Simulation summary

r2SCAN predicts that Mo2Mn6Si2B3 (Pmmn) has a bulk modulus B0 of 167 GPa.
r2SCAN gives the H interstitial (H_{i}) in Lu3Zr3Ni2 (Amm2) a binding energy of a single interstitial H atom of 1.05 eV, a relaxation volume of one H interstitial of 2.1 Å³ and a change in total magnetic moment of the cell on adding one H atom of -1.58 μ_B.
r2SCAN gives the (110) face of CaNiGe2 (Cmcm) (remark: on (110), next to Ni) a r2SCAN activation energy for H2 dissociation from the gas phase of 0.29 eV, an activation barrier Ea for H2(ads) dissociation calculated with the r2SCAN functional of 0.41 eV and a DFT-r2SCAN transition-state energy for bond cleavage in H2 of 0.29 eV.
optB86b-vdW predicts that 2H-WSeS has a total magnetic moment per atom of 0.00 μB per atom.
r2SCAN predicts that LiIrGaAl (F-43m) has a formation enthalpy of -0.66 eV/atom.
r2SCAN gives MnNb2O6 (P21/c) a ρ_calc of 5.30 g/cm3, an energy relative to the most stable decomposition products of 65 meV/atom and an E_coh of 6.37 eV/atom. Experimentally, MnNb2O6 (columbite, Pbcn) has a density of 5.27 g/cm³ (X-ray density).
r2SCAN+rVV10 predicts that Ag2ZnSiSe4 (Pc) has a mean atomic volume of 23.8 Å3/atom.
r2SCAN+rVV10 gives RhIr2S4 (C2/m) a ρ_calc of 9.17 g/cm3, an energy relative to the most stable decomposition products of 26 meV/atom, an E_coh of 5.28 eV/atom and an electronic DOS g(EF) of 0.19 per eV per atom.
r2SCAN+U predicts that Ni2ThO4 (P4/nmm) has a bulk modulus B0 of 172 GPa.
HSE06 gives Mg9In14GeS32 (P1) a computed band gap in the presence of spin-orbit coupling of 1.11 eV.
r2SCAN gives the (210) face of L21 Co2HfAl an E_vac − EF of 3.97 eV.
HSE06 gives Cu2Zn2Ge3I12 (P-1) a computed smallest valence-to-conduction band separation at the same k-point of 2.62 eV and a computed band gap in the presence of spin-orbit coupling of 2.38 eV.
r2SCAN+rVV10 gives Mg8Hg7RhTe16 (R3m) a bulk modulus B0 of 41 GPa.
r2SCAN gives the (001) face of V3WO10 (Pm) a γ_surf of 0.28 J/m².
r2SCAN gives the (11-1) face of Y2GeO5 (C2/c) a γ_surf of 1.19 J/m².
r2SCAN gives YPt6Ga4 (P-6m2) a total magnetic moment per atom of 0.00 μB per atom.
r2SCAN+rVV10 predicts that the (110) face of InAlSe2 (I4/mcm) has an ionization energy of 4.90 eV.
r2SCAN gives MgSeO3 (C2/c) a total magnetic moment per atom of 0.00 μB per atom.
r2SCAN predicts that LaAg2GaS4 (I222) has a total magnetic moment per atom of 0.00 μB per atom.
r2SCAN+rVV10 predicts that Mg18GeSe6S13 (R3) has a total magnetic moment per atom of 0.00 μB per atom.
HSE06 predicts that KScO2 (R-3m) has a computed electronic band gap of 5.37 eV.
r2SCAN+rVV10 predicts that Ba2(O2)5 (C2/m) has a mean atomic volume of 15.3 Å3/atom.
r2SCAN+rVV10 predicts that Pb8Tb18I18Cl (P-3m1) has a mean atomic volume of 34.9 Å3/atom.
r2SCAN gives Sr2La4Al6O16(O2) (Pm) a ρ_calc of 5.84 g/cm3, an energy relative to the most stable decomposition products of 65 meV/atom and an E_coh of 6.39 eV/atom.